First-principles data

When an O atom (neighbours Ga at 1.87 Å (which has 5 O), Ga at 1.87 Å (4 O), Ga at 1.96 Å (5 O)) in low-density amorphous InGaZnO4 (4.75 g/cm³) (non-defective cell, melt-quench realization 7, spectrum broadened by 1 eV, photon energies calibrated using the experimental ZnO peak) is calculated with r²SCAN with a full core hole (remark: not checked against measurements; a learned potential made the glass), the O K-edge σ_abs at peak 1 of 2 is 1.32 Mb and the O K-edge absorption cross section at the 2nd of 2 peaks is 1.08 Mb.
When an O atom (neighbours Ga at 1.81 Å (which has 5 O), Ga at 1.84 Å (4 O), Zn at 2.06 Å (4 O)) in amorphous Ga-Zn oxide (Ga:Zn = 1:1) (defect-free, quenched sample 3, 1 eV broadening, energy scale calibrated to ZnO's measured peak) is calculated with LAK with a full core hole on r²SCAN geometries (remark: not checked against measurements; a learned potential made the glass), the O K-edge σ_abs at peak 1 of 3 is 0.92 Mb, the O K-edge absorption cross section at the 2nd of 3 peaks is 1.20 Mb and the σ_peak (O K-edge XAS, peak 3 of 3) is 0.41 Mb.
We ran r²SCAN with half a core hole on an O atom (neighbours Ga at 1.83 Å (which has 4 O), Ga at 2.01 Å (5 O), Ga at 2.10 Å (5 O); 2.22 Å from the defect) at an O vacancy (charge +2; the missing O was bonded to 3 Ga; nearest metals Ga at 1.8 Å, Ga at 2.5 Å, Ga at 2.5 Å, Ga at 2.5 Å and Ga at 3.1 Å) in Ga2O3 (amorphous) (broadened by 1 eV, energy scale aligned to the experimental peak of ZnO) (remark: not checked against measurements; a learned potential made the glass; includes a lasting rearrangement of the glass) and found that its O K-edge σ_abs at peak 1 of 4 is 1.08 Mb, its O K-edge absorption cross section at the 2nd of 4 peaks is 1.24 Mb, its σ_peak (O K-edge XAS, peak 3 of 4) is 1.07 Mb and its photoabsorption cross-section σ at O K-edge peak 4 of 4 is 0.51 Mb.
We ran r²SCAN with a full core hole on an O atom (of a hydroxyl; neighbours Ga at 1.90 Å (which has 5 O), In at 2.08 Å (5 O); H at 0.987 Å; 0.99 Å from the defect) at interstitial H (charge +1; as a hydroxyl; nearest metals Ga at 2.5 Å, In at 2.7 Å, In at 2.8 Å, Ga at 3.1 Å and In at 3.1 Å) in a-InGaO (In:Ga = 2:1) (broadened by 1 eV, energy scale aligned to the experimental peak of ZnO) (remark: not checked against measurements; a learned potential made the glass; includes a lasting rearrangement of the glass) and found that its O K-edge σ_abs at peak 1 of 3 is 1.11 Mb, its O K-edge absorption cross section at the 2nd of 3 peaks is 1.30 Mb and its σ_peak (O K-edge XAS, peak 3 of 3) is 0.39 Mb.
We ran r²SCAN with half a core hole on an O atom (neighbours Ga at 1.80 Å (which has 5 O), Zn at 2.03 Å (5 O), In at 2.11 Å (6 O)) in amorphous InGaZnO_x (In/Ga/Zn molar ratio 3/2/1) (non-defective cell, melt-quench realization 2, spectrum broadened by 1 eV, photon energies calibrated using the experimental ZnO peak) (remark: not checked against measurements; a learned potential made the glass) and found that its O K-edge σ_abs at peak 1 of 3 is 1.32 Mb, its O K-edge absorption cross section at the 2nd of 3 peaks is 0.66 Mb and its σ_peak (O K-edge XAS, peak 3 of 3) is 0.78 Mb.
We ran r²SCAN with a full core hole on the mean spectrum of 64 random O atoms in amorphous In-Ga oxide (In:Ga = 1:2) (defect-free, 1 eV broadening, energy scale calibrated to ZnO's measured peak) (remark: not checked against measurements; a learned potential made the glass) and found that its absorption cross-section at the only O K-edge peak is 0.99 Mb.
When an O atom (neighbours Ga at 1.89 Å (which has 5 O), Ga at 1.89 Å (5 O), Zn at 1.98 Å (4 O)) in amorphous InGaZnO_x (In/Ga/Zn molar ratio 1/2/1) (non-defective cell, melt-quench realization 8, spectrum broadened by 1 eV, photon energies calibrated using the experimental ZnO peak) is calculated with r²SCAN with a full core hole (remark: not checked against measurements; a learned potential made the glass), the absorption cross-section at the only O K-edge peak is 1.37 Mb.
When an O atom (neighbours Ga at 1.81 Å (which has 4 O), Ga at 1.86 Å (5 O), Zn at 2.00 Å (4 O)) in a-GaZnO (Ga:Zn = 2:1) (non-defective cell, melt-quench realization 1, spectrum broadened by 1 eV, photon energies calibrated using the experimental ZnO peak) is calculated with LAK with a full core hole on r²SCAN geometries (remark: not checked against measurements; a learned potential made the glass), the O K-edge σ_abs at peak 1 of 3 is 1.09 Mb, the O K-edge absorption cross section at the 2nd of 3 peaks is 0.54 Mb and the σ_peak (O K-edge XAS, peak 3 of 3) is 0.54 Mb.
We ran r²SCAN with half a core hole on an O atom (neighbours Ga at 1.82 Å (which has 4 O), In at 2.04 Å (6 O), In at 2.13 Å (5 O)) in amorphous InGaZnO_x (In/Ga/Zn molar ratio 2/3/1) (non-defective cell, melt-quench realization 4, spectrum broadened by 1 eV, photon energies calibrated using the experimental ZnO peak) (remark: not checked against measurements; a learned potential made the glass) and found that its O K-edge σ_abs at peak 1 of 2 is 1.23 Mb and its O K-edge absorption cross section at the 2nd of 2 peaks is 0.55 Mb.
When an O atom (neighbours Ga at 1.81 Å (which has 4 O), Ga at 1.87 Å (5 O), In at 2.20 Å (6 O)) in a-InGaO (In:Ga = 3:1) (non-defective cell, melt-quench realization 5, spectrum broadened by 1 eV, photon energies calibrated using the experimental ZnO peak) is calculated with LAK with a full core hole on r²SCAN geometries (remark: not checked against measurements; a learned potential made the glass), the O K-edge σ_abs at peak 1 of 3 is 1.14 Mb, the O K-edge absorption cross section at the 2nd of 3 peaks is 0.74 Mb and the σ_peak (O K-edge XAS, peak 3 of 3) is 0.73 Mb.
We ran r²SCAN with half a core hole on an O atom (neighbours Ga at 1.88 Å (which has 5 O), Ga at 1.96 Å (5 O), In at 2.19 Å (6 O), In at 2.33 Å (6 O)) in amorphous In-Ga oxide (In:Ga = 1:5) (defect-free, quenched sample 4, 1 eV broadening, energy scale calibrated to ZnO's measured peak) (remark: not checked against measurements; a learned potential made the glass) and found that its O K-edge σ_abs at peak 1 of 4 is 1.39 Mb, its O K-edge absorption cross section at the 2nd of 4 peaks is 0.76 Mb, its σ_peak (O K-edge XAS, peak 3 of 4) is 0.85 Mb and its photoabsorption cross-section σ at O K-edge peak 4 of 4 is 0.87 Mb.
When an O atom (neighbours Ga at 1.82 Å (which has 4 O), Zn at 1.95 Å (4 O), Ga at 2.01 Å (4 O); 2.88 Å from the defect) at an O vacancy (charge 0; the missing O was bonded to 3 Ga; nearest metals Ga at 1.5 Å, Ga at 1.5 Å, Ga at 2.0 Å, Ga at 3.2 Å and Zn at 3.3 Å) in a-GaZnO (Ga:Zn = 5:1) (broadened by 1 eV, energy scale aligned to the experimental peak of ZnO) is calculated with r²SCAN with a full core hole (remark: not checked against measurements; a learned potential made the glass), the O K-edge σ_abs at peak 1 of 2 is 1.28 Mb and the O K-edge absorption cross section at the 2nd of 2 peaks is 0.66 Mb.